$\mathrm{Ni_{Nb}}$ in ferroelectric LiNbO$_3$ in R3c was studied in DD-RSH-CAM (remark: less sure for a partly filled d or f shell; an unsure finite-size correction; a charge may not be stable; this method missed its lab check), where its (3-/5-) transition level above the valence band equals 5.64 eV and its (3-/5-) transition level below the conduction band equals 0.56 eV. The $\mathrm{Zn_{Ga}}$–$\mathrm{Zr_{Ga}}$ pair in beta-Ga$_2$O$_3$ (global-minimum configuration found for each charge state) was studied in DFT (r2SCAN) (remark: its two charges lie on unlike sites or axes; not checked against measurements), where its (+/0) donor level above the valence band equals 0.00 eV, its ∂(ε(+1/0) − E$_{VBM}$)/∂P equals 5 meV/GPa and its pressure dependence of the (+1/0) level depth below E$_C$, d(E$_C$ − E$_T$)/dP equals 40 meV/GPa. Within dielectric-dependent range-separated hybrid r2SCAN, iron adatom on a free-standing trigonal-prismatic (2H) MoSe$_2$ monolayer (remark: such values missed their lab check) is found to have a (+/0) donor level above the valence band of 1.35 eV, a (+/0) donor level below the conduction band of 1.09 eV and an ε(+1/0) − E$_{vac}$ of -4.64 eV. Mg on Ga's site next to O on P's site in zinc-blende GaP in F-43m (in its lowest form at each charge) was studied in hybrid DFT (HSE06) (remark: not checked against measurements), where its (-/2-) double acceptor level above the valence band equals 1.84 eV, its ∂(ε(-1/-2) − E$_{VBM}$)/∂P equals -7 meV/GPa and its pressure dependence of the (-1/-2) level depth below E$_C$, d(E$_C$ − E$_T$)/dP equals -13 meV/GPa. Within DD-r2SCAN, interstitial H in 2H-MoS2 in P63/mmc (net spin 0 μB at charge +1 and 1 μB at charge 0) is found to have a (+/0) donor level above the valence band of 0.85 eV and a (+/0) donor level below the conduction band of 0.52 eV. $\mathrm{Hg_{Mg}}$ in cubic MgO (magnesium oxide) in Fm$\bar{3}$m (spin state with total moment 0 μB for defect charge 0 and 1 μB for defect charge -1) was studied in DFT (r2SCAN) (remark: this method missed its lab check), where its (0/-) acceptor level above the valence band equals 4.80 eV and its (0/-) acceptor level below the conduction band equals 0.89 eV. The $\mathrm{Sn_{Hf}}$–$\mathrm{Ta_{Hf}}$ pair in baddeleyite-type HfO$_2$ (spin state with total moment 1 μB for defect charge 0 and 0 μB for defect charge -1) was studied in HISS (remark: one charge is never the lowest (negative U); this method missed its lab check), where its (0/-) acceptor level above the valence band equals 4.75 eV and its (0/-) acceptor level below the conduction band equals 1.83 eV. The $\mathrm{P_{Si}}$–$\mathrm{O_{i}}$ pair in alpha-quartz SiO$_2$ (total magnetic moment 1 μB for q = 0 and 0 μB for q = -1, metastable configuration at q = -1) was studied in DFT (r2SCAN) (remark: this method missed its lab check), where its (0/-) acceptor level above the valence band equals 2.95 eV and its (0/-) acceptor level below the conduction band equals 3.66 eV. Within DFT (r2SCAN), an extra Mo atom in amorphous AlN (mean over cells' lowest sites) (remark: not checked against measurements; a learned potential made the glass) is found to have a (2+/+) double donor level above the valence band of 0.92 eV and a (+/0) donor level above the valence band of 1.76 eV. The $\mathrm{Mg_{C}}$–$\mathrm{Si_{C}}$ pair in diamond (C) (global-minimum configuration found for each charge state) was studied in hybrid DFT (HSE06), where its (+/0) donor level above the valence band equals 0.13 eV, its ∂(ε(+1/0) − E$_{VBM}$)/∂P equals -4 meV/GPa and its pressure dependence of the (+1/0) level depth below E$_C$, d(E$_C$ − E$_T$)/dP equals 9 meV/GPa. Within hybrid DFT (HSE06), Sb on Ga's site in zinc-blende GaSb in F-43m (in its lowest form at each charge) (remark: not checked against measurements) is found to have a (+/0) donor level above the valence band of 0.63 eV, a ∂(ε(+1/0) − E$_{VBM}$)/∂P of 18 meV/GPa and a pressure dependence of the (+1/0) level depth below E$_C$, d(E$_C$ − E$_T$)/dP of 135 meV/GPa. an extra Ir atom in amorphous Ga2O3 (mean over cells' lowest sites) was studied in HSE06 on r2SCAN geometries (remark: not checked against measurements; a learned potential made the glass), where its (3+/+) transition level above the valence band equals 2.43 eV. Cr on Mo's site in free-standing monolayer MoSSe (Janus 2H) was studied in r2SCAN+rVV10 (remark: such values missed their lab check), where its (+/0) donor level above the valence band equals -0.24 eV, its (+/0) donor level below the conduction band equals 1.91 eV, its ε(+1/0) − E$_{vac}$ equals -6.12 eV, its (0/-) acceptor level above the valence band equals 1.53 eV, its (0/-) acceptor level below the conduction band equals 0.14 eV and its ε(0/-1) − E$_{vac}$ equals -4.35 eV. The $\mathrm{Hf_{Al}}$–$\mathrm{V_{Al}}$ pair in θ-Al$_2$O$_3$ in C2/m (global-minimum configuration found for each charge state) was studied in hybrid DFT (HSE06) (remark: the spin is unsure; its two charges lie on unlike sites or axes; not checked against measurements), where its (0/-) acceptor level above the valence band equals 1.30 eV, its ∂(ε(0/-1) − E$_{VBM}$)/∂P equals 7 meV/GPa and its pressure dependence of the (0/-1) level depth below E$_C$, d(E$_C$ − E$_T$)/dP equals 39 meV/GPa. $\mathrm{Sc_{Hf}}$ in hafnon (HfSiO$_4$) was studied in DD-RSH-CAM (remark: less sure for a partly filled d or f shell; a lower state may be missing; this method missed its lab check), where its (+/-) transition level above the valence band equals 1.62 eV and its (+/-) transition level below the conduction band equals 7.27 eV. an Ag atom dissolved interstitially in amorphous Si$_4$O$_5$N$_2$ (energetically preferred site of each cell, arithmetic mean over cells) was studied in DD-PBE0 on r2SCAN geometries (remark: not checked against measurements; a learned potential made the glass; charge or spin leaves the guest in some cells), where its (2+/+) double donor level above the valence band equals 0.78 eV, its (+/0) donor level above the valence band equals 4.28 eV and its (0/-) acceptor level above the valence band equals 4.68 eV. Ta dissolved interstitially in a-SiCN:H with 39% H (energetically preferred site of each cell, arithmetic mean over cells) was studied in DFT (r2SCAN) (remark: not checked against measurements; the glass is a bond-switching model), where its (2+/+) double donor level above the valence band equals 0.11 eV and its (+/0) donor level above the valence band equals 1.96 eV. $\mathrm{Au_{i}}$ in B-Nb$_2$O$_5$ was studied in G₀W₀@r2SCAN + r2SCAN relaxation energies (remark: a lower state may be missing; spin-orbit coupling matters here, and is left out; less sure for a partly filled d or f shell; an unsure finite-size correction; the host's gap is unsure; not converged with the cell's size; not checked against measurements), where its (5+/3+) transition level above the valence band equals 1.21 eV. atomic fluorine adsorbed on suspended monolayer 2H-WSe$_2$ subjected to 2% equibiaxial tension was studied in r2SCAN+rVV10 (remark: such values missed their lab check), where its (+/0) donor level above the valence band equals 0.12 eV, its (+/0) donor level below the conduction band equals 1.33 eV, its ε(+1/0) − E$_{vac}$ equals -5.31 eV, its (0/-) acceptor level above the valence band equals 0.64 eV, its (0/-) acceptor level below the conduction band equals 0.82 eV and its ε(0/-1) − E$_{vac}$ equals -4.80 eV. Within hybrid DFT (HSE06), In adatom on freestanding monolayer 1T-ZrS$_2$ (remark: the defect holds the carrier little better than the perfect sheet does; such values missed their lab check) is found to have a (2+/+) double donor level above the valence band of -0.24 eV, a (2+/+) double donor level below the conduction band of 2.30 eV and an ε(+2/+1) − E$_{vac}$ of -7.35 eV. Within hybrid DFT (HSE06), the $\mathrm{Ga_{Al}}$–$\mathrm{N_{i}}$ pair in wurtzite AlN in P6$_3$mc (global-minimum configuration found for each charge state) (remark: not checked against measurements) is found to have a (2+/+) double donor level above the valence band of 0.66 eV, a ∂(ε(+2/+1) − E$_{VBM}$)/∂P of -6 meV/GPa and a pressure dependence of the (+2/+1) level depth below E$_C$, d(E$_C$ − E$_T$)/dP of 50 meV/GPa. Fe on Ti's site in rhombohedral BaTiO3 in R3m was studied in hybrid DFT (HSE06) (remark: not converged with the cell's size; less sure for a partly filled d or f shell; a charge may not be stable; the carriers may be the host's own; the host's gap is unsure; this method missed its lab check), where its (4+/3+) transition level above the valence band equals 0.08 eV and its (4+/3+) transition level below the conduction band equals 4.07 eV. Within hybrid DFT (HSE06), $\mathrm{Ta_{Zn}}$ in cubic S3 Se1 Zn4 in P$\bar{4}$3m (ordered alloy) (remark: spin-orbit coupling matters here, and is left out; less sure for a partly filled d or f shell; a charge may not be stable; the host's gap may be too narrow) is found to have a (+/0) donor level above the valence band of 2.73 eV, a (+/0) donor level below the conduction band of 0.31 eV, a (0/-) acceptor level above the valence band of 2.93 eV and a (0/-) acceptor level below the conduction band of 0.11 eV. Within hybrid DFT (HSE06), $\mathrm{Ir_{Ge}}$ in cristobalite-like GeSe$_2$ in I$\bar{4}$2d (remark: spin-orbit coupling matters here, and is left out; less sure for a partly filled d or f shell; the carriers may be the host's own; the host's gap may be too narrow) is found to have a (-/3-) transition level above the valence band of 1.97 eV and a (-/3-) transition level below the conduction band of 0.47 eV. The $\mathrm{Pt_{Si}}$–$\mathrm{Sn_{Si}}$ pair in c-Si (global-minimum configuration found for each charge state) was studied in DD-r2SCAN (remark: the spin is unsure), where its (0/-) acceptor level above the valence band equals 0.95 eV, its ∂(ε(0/-1) − E$_{VBM}$)/∂P equals 4 meV/GPa and its pressure dependence of the (0/-1) level depth below E$_C$, d(E$_C$ − E$_T$)/dP equals -21 meV/GPa. Within hybrid DFT (HSE06), a vanadium interstitial defect in diamond-cubic Ge in Fd$\bar{3}$m (global-minimum configuration found for each charge state) (remark: a doubtful electronic state) is found to have a (2+/+) double donor level above the valence band of 0.33 eV, a ∂(ε(+2/+1) − E$_{VBM}$)/∂P of -13 meV/GPa and a pressure dependence of the (+2/+1) level depth below E$_C$, d(E$_C$ − E$_T$)/dP of 63 meV/GPa. $\mathrm{Pd_{C}}$ in orthorhombic C1 N4 Si2 in Aea2 was studied in hybrid DFT (HSE06) (remark: less sure for a partly filled d or f shell; the carriers may be the host's own; a charge may not be stable; the host's gap may be too narrow), where its (2+/+) double donor level above the valence band equals 0.65 eV, its (2+/+) double donor level below the conduction band equals 5.13 eV, its (2-/3-) triple acceptor level above the valence band equals 4.10 eV and its (2-/3-) triple acceptor level below the conduction band equals 1.68 eV. Within DFT (r2SCAN), the $\mathrm{Ca_{La}}$–$\mathrm{V_{O}}$ pair in rhombohedral LaAlO$_3$ (global-minimum configuration found for each charge state) (remark: the pair may not be bound; its two charges lie on unlike sites or axes; not checked against measurements) is found to have a (0/-) acceptor level above the valence band of 3.40 eV. $\mathrm{Ta_{Zn}}$ in cubic MgZn$_7$Se$_8$ (magnesium zinc selenide) in F$\bar{4}$3m (chemically ordered alloy, 4b site, 4 Se neighbors, mean bond length 2.47 Å) was studied in hybrid DFT (HSE06) (remark: spin-orbit coupling matters here, and is left out; less sure for a partly filled d or f shell; the host's gap may be too narrow), where its (3+/2+) triple donor level above the valence band equals 0.43 eV, its (3+/2+) triple donor level below the conduction band equals 2.07 eV, its (2+/+) double donor level above the valence band equals 0.91 eV and its (2+/+) double donor level below the conduction band equals 1.59 eV. Within hybrid DFT (HSE06), the $\mathrm{Si_{As}}$–$\mathrm{V_{As}}$ pair in ZB GaAs (spin state with total moment 0 μB for defect charge +2 and 1 μB for defect charge +1) (remark: one charge is never the lowest (negative U)) is found to have a (2+/+) double donor level above the valence band of 0.45 eV and a (2+/+) double donor level below the conduction band of 0.90 eV. Within hybrid DFT (HSE06), $\mathrm{Re_{Zr}}$ in HfZrO$_4$ (hafnium zirconium oxide) in P$\bar{1}$ (ordered alloy) (remark: spin-orbit coupling matters here, and is left out; less sure for a partly filled d or f shell; a charge may not be stable; the host's gap may be too narrow) is found to have a (0/-) acceptor level above the valence band of 4.75 eV, a (0/-) acceptor level below the conduction band of 0.70 eV, a (-/2-) double acceptor level above the valence band of 4.87 eV and a (-/2-) double acceptor level below the conduction band of 0.58 eV. Within DD-r2SCAN, the $\mathrm{Mg_{Ga}}$–$\mathrm{V_{Ga}}$ pair in wurtzite GaN in P6$_3$mc (spin state with total moment 3 μB for defect charge -1 and 2 μB for defect charge -2) (remark: the spin is unsure; the pair isn't bound at some charges) is found to have a (-/2-) double acceptor level above the valence band of 1.96 eV and a (-/2-) double acceptor level below the conduction band of 1.73 eV.